DFT-PBE gives LiAu2P2 (I4/mmm) a density of states within about 0.2 eV of the Fermi level of 0.225 states/eV per atom. DFT-PBE predicts that Ge6SiO8 (P63mc) (remark: doubtful) has a hole mass (harmonic mean over directions) of 3.931 m_e. DFT-PBE gives β-trigermanium tetranitride (biaxially strained by -1.5% in the (0001) plane, cell otherwise fixed) an energy relative to the unstrained cell of 8.814 meV/atom and a mean in-plane stress, positive in tension of -6.897 GPa. DFT-PBE gives Zn2In2O5 (P63/mmc) (remark: doubtful) a static permittivity of 15.7.